Mg2AgGa9 (P4/mmm) by DFT-r2SCAN → Re(ε) at 633 nm -43, ε2 at 633 nm 19
Cu5Au6Ge (Cmmm) by DFT-r2SCAN → Re(ε) at 633 nm -12, ε2 at 633 nm 8.8
tetragonal intermetallic TaVW₆ (P4/mmm) by DFT-r2SCAN → Re(ε) at 633 nm -1.7, ε2 at 633 nm 24
tetragonal intermetallic Y₄MgAl₃ (P4/mmm) by DFT-r2SCAN → Re(ε) at 633 nm -1.9, ε2 at 633 nm 31
orthorhombic intermetallic LaAu₂Zn₅ (Immm) by DFT-r2SCAN → Re(ε) at 633 nm -14, ε2 at 633 nm 21
orthorhombic intermetallic Sr₂ZnAl₃ (Pmm2) by DFT-r2SCAN → Re(ε) at 633 nm -6.6, ε2 at 633 nm 12
trigonal LaRhSe (lanthanum rhodium selenide) (P3m1) by DFT-r2SCAN → Re(ε) at 633 nm 11, ε2 at 633 nm 16
orthorhombic intermetallic Sc₃Hf₂Zr₃ (Immm) by DFT-r2SCAN → Re(ε) at 633 nm -6.9, ε2 at 633 nm 15
orthorhombic intermetallic HfRu₆Al₅ (Immm) by DFT-r2SCAN → Re(ε) at 633 nm -0.15, ε2 at 633 nm 7.8
AgZn7Al4 (P-3m1) by DFT-r2SCAN → Re(ε) at 633 nm -42, ε2 at 633 nm 22
tetragonal intermetallic Zr₂IrAu (P4/mmm) by DFT-r2SCAN → Re(ε) at 633 nm -8.8, ε2 at 633 nm 16
tetragonal Ni₄Si (nickel silicide) (I4/m) by DFT-r2SCAN → Re(ε) at 633 nm -10, ε2 at 633 nm 18
AlB2-type CaSi₂ (P6/mmm) by DFT-r2SCAN → Re(ε) at 633 nm -10, ε2 at 633 nm 4.9
monoclinic GeP₂Sc₆Te₃ (C2/m) by DFT-r2SCAN → Re(ε) at 633 nm 6.6, ε2 at 633 nm 12
hexagonal Ca₃Bi₂Sb (calcium bismuth antimonide) (P6₃/mcm) by r2SCAN+rVV10 → Re(ε) at 633 nm 3.4, ε2 at 633 nm 0.76
rhombohedral intermetallic Sc₄Ru₂PdGa (R3̄m) by DFT-r2SCAN → Re(ε) at 633 nm 1.6, ε2 at 633 nm 11
monoclinic intermetallic CaMg₃Al₂ (C2/m) by DFT-r2SCAN → Re(ε) at 633 nm -17, ε2 at 633 nm 27
rhombohedral Ba₂Pd₆AuB (barium palladium gold boride) (R3̄m) by DFT-r2SCAN → Re(ε) at 633 nm 0.08, ε2 at 633 nm 22
tetragonal intermetallic CaRh₂Al (P4/mmm) by DFT-r2SCAN → Re(ε) at 633 nm -6.0, ε2 at 633 nm 17
SrCaZn (P4/nmm) by DFT-r2SCAN → Re(ε) at 633 nm -11, ε2 at 633 nm 7.2
CaScZn17 (R3m) by DFT-r2SCAN → Re(ε) at 633 nm -0.36, ε2 at 633 nm 26
rhombohedral La₃Y₅S₈ (lanthanum yttrium sulfide) (R3̄m) by DFT-r2SCAN → Re(ε) at 633 nm -5.0, ε2 at 633 nm 2.4
rhombohedral La₂Pt₆InB (lanthanum platinum indium boride) (R3̄m) by DFT-r2SCAN → Re(ε) at 633 nm 0.43, ε2 at 633 nm 19
rhombohedral intermetallic Ca₂YMg₉ (R3̄m) by DFT-r2SCAN → Re(ε) at 633 nm -9.3, ε2 at 633 nm 14